First-principles data

| formula | symmetry | theory | bulk modulus [GPa] |
|---|---|---|---|
| LuIr3Ge2 | Imma | LDA | 204 |
| BiSc3O6 | Ia-3 | r2SCAN | 167 |
| Hf₅In₁₂Sc₁₃CsSe₃₆ | P2/m, #10 | r2SCAN+rVV10 | 30 |
| RuSc₄Br₆ | Pbam, #55 | r2SCAN+rVV10 | 24 |
| MoTi₇N₈ | Amm2, #38 | r2SCAN | 303 |
| MoO₃ | P6₃/m, #176 | r2SCAN+U+rVV10 | 45 |
| VTiO₄ | C2/m, #12 | r2SCAN+U | 193 |
| Ti₃Si₂ | P6₃22, #182 | r2SCAN | 145 |
| SnCsCl₃ | Pnma, #62 | r2SCAN+rVV10 | 26 |
| Fe₃MnN₄ | Pmc2₁, #26 | r2SCAN | 161 |
| IrOsNbMg | F4̄3m, #216 | r2SCAN | 235 |
| RhTcV₆ | I4/mmm, #139 | r2SCAN | 233 |